{"compound": "CdTi4P4S", "space_group": "No. 139", "system": "at 4 GPa", "method": "PBEsol", "cell volume per atom [Å³/atom]": 17.6}